| Crystal | Symmetry | System | Theory | Remark | Result |
|---|---|---|---|---|---|
| orthorhombic MgSb2 | No. 33 | - | DFT (PBEsol) | - | bulk modulus B0 33 GPa |
| monoclinic RuAsTe | No. 14 | - | DFT (r2SCAN) | - | average volume per atom 20 Å3/atom |
| trigonal ordered Hg0.25Zn0.75S0.5Te0.5 | No. 156 | - | hybrid DFT (HSE06) | - | theoretical band-gap energy 0.2 eV |
| Ni6SiAs | P4/mmm | - | TM | - | average volume per atom 11 Å3/atom |
| rhombohedral SnTeHBr | No. 160 | - | RPA@r²SCAN | - | enthalpy of formation 0.0 eV/atom |
| rhombohedral ordered Mg0.5Zn0.5Te | No. 160 | -0.75% isotropic strain within the (0001) plane | PBEsol on HSE06 bands + spin-orbit coupling | - | orientation-averaged electron mobility at 300 K 703.1 cm²/Vs; average in-plane electron mobility at 300 K (strain plane) 758.7 cm²/Vs; electron mobility perpendicular to the strained plane at 300 K 591.8 cm²/Vs; orientation-averaged mobility of holes at 300 K 91.64 cm²/Vs; hole mobility at 300 K averaged over directions in the strained plane 118.6 cm²/Vs; mobility of holes along the normal to the strained plane at T = 300 K 37.80 cm²/Vs |
| tetragonal LuCo2BGe | No. 107 | - | DFT (PBEsol) | - | softest optical mode frequency at q = 0 (negative if unstable) 146.4 cm⁻¹; basal-plane resistivity due to electron-phonon scattering at 300 K 17.26 uOhm cm; c-axis ρe-ph at 300 K 6.619 uOhm cm; electron-phonon interaction constant lambda 0.228; electronic mean free path at T = 300 K 10.53 nm |
| trigonal ordered BeCd0.5Zn0.5O2 | No. 156 | - | hybrid DFT (HSE06) | - | electron effective mass 0.50 m₀ |
| tetragonal Al3P2As | No. 119 | 2 GPa | PET-MAD-S 1.6 (machine-learned potential) | - | average volume per atom 21 Å3/atom |
| monoclinic ordered In0.5Al0.25Ga0.25P0.5Sb0.5 | No. 8 | -1.6% isotropic strain within the (010) plane | hybrid DFT (HSE06) | - | softest optical mode frequency at q = 0 (negative if unstable) 44.55 cm⁻¹ |
| LiTaF6 | Fm-3m | - | DFT (r2SCAN) | without LO-TO splitting | highest optical phonon frequency at Γ 714 cm⁻¹ |
| Ti2CoAl3 | R-3m | - | EAM (force field) | doubtful: it relaxed to a cell whose proportions differ from the given one's by over 8% | average volume per atom 16 Å3/atom |
| rhombohedral GaBiTe2 | No. 166 | - | MS0 | - | enthalpy of formation -0.2 eV/atom |
| orthorhombic V5Pd | No. 65 | - | DFT (PBEsol) | - | density of states within about 0.2 eV of the Fermi energy 0.899 states/eV per atom; Voigt–Reuss–Hill shear modulus 79.84 GPa; VRH Young's modulus 212.2 GPa; direction-averaged Drude plasma frequency 4.463 eV; direction-averaged ρλ 9.235 10⁻¹⁶ Ω m²; VRH Poisson's ratio 0.329 |
| CaMg2Pt2 | I4/mmm | - | DFT (r2SCAN) | - | density ρ 7.774 g/cm^3; average nearest-neighbor distance 2.746 angstrom; lattice constant a 4.155 angstrom; length of lattice vector c 11.85 angstrom; average distance from the Pt site to its 5 nearest neighbors 2.649 angstrom |
| Na3OI | Pm-3m | - | DFT (r2SCAN) | - | enthalpy of formation -1.5 eV/atom |
| NaLi2MoF6 | R-3 | - | LC-ωPBE | - | average volume per atom 12 Å3/atom |
| trigonal Sr3SSe2 | No. 164 | - | DFT (PBEsol) | without LO-TO splitting | highest optical phonon frequency at Γ 231 cm⁻¹ |
| tetragonal CoPtNiAl3 | No. 99 | - | DFT (r2SCAN) | - | lattice constant a 2.842 angstrom; length of lattice vector c 9.253 angstrom; density ρ 8.749 g/cm^3; average nearest-neighbor distance 2.497 angstrom |
| monoclinic HfSi3O8 | No. 12 | - | DFT (PBEsol) | - | bulk modulus B0 273 GPa |
| monoclinic Y2ZnSnN4 | No. 6 | - | hybrid DFT (HSE06) | - | theoretical band-gap energy 1.2 eV |
| TaTi2SiC4 | P3m1 | -2.4% uniaxial strain along [0001], other dimensions held | DFT (PBEsol) | without LO-TO splitting | highest optical phonon frequency at Γ 773 cm⁻¹ |
| TaPd6In | P4/mmm | - | PET-OMat-S (machine-learned potential) | - | Voigt–Reuss–Hill shear modulus 74.09 GPa; VRH Young's modulus 193.6 GPa; elastic stiffness coefficient c11 248.6 GPa; elastic stiffness coefficient c12 127.3 GPa; elastic stiffness coefficient c13 129.7 GPa; elastic stiffness coefficient c33 231.1 GPa |
| tetragonal ordered InP0.5Sb0.5 | No. 122 | - | MACE-MPA-0 (machine-learned potential) | - | average volume per atom 31 Å3/atom |
| Hg2Zn2Se3Te | Cm | +1.2% biaxial strain in the (001) plane | Stillinger-Weber (force field) | - | softest optical mode frequency at q = 0 (negative if unstable) 55.28 cm⁻¹ |
| monoclinic Mg2SnS3O | No. 8 | - | vdW-DF-cx | - | average volume per atom 21 Å3/atom |
| monoclinic Li6YLuP4 | No. 12 | - | HISS | - | theoretical band-gap energy 1.1 eV |
| tetragonal YRu2Ge2 | No. 139 | - | hybrid DFT (HSE06) | - | density of states within about 0.2 eV of the Fermi energy 0.346 states/eV per atom |
| rhombohedral Ga2Al2BP5 | No. 160 | - | PET-OMat-S+D3(BJ) (machine-learned potential) | - | softest optical mode frequency at q = 0 (negative if unstable) 61.29 cm⁻¹ |
| rhombohedral Hf2VMo2 | No. 166 | - | HISS | - | average volume per atom 17 Å3/atom |
| CdZn2S3 | I-4m2 | +1.5% biaxial strain in the (001) plane | DFT (PBEsol) | - | softest optical mode frequency at q = 0 (negative if unstable) 61.50 cm⁻¹; directionally averaged lattice thermal conductivity κL at 300 K 12.82 W/mK; κL perpendicular to c at 300 K 14.11 W/mK; average lattice thermal conductivity of the isotopically pure crystal at 300 K 13.69 W/mK |
| tetragonal LiIn3Mn4Sn4 | No. 107 | - | rev-vdW-DF2 | doubtful: it includes the strain energy of another functional's geometry | enthalpy of formation 0.1 eV/atom |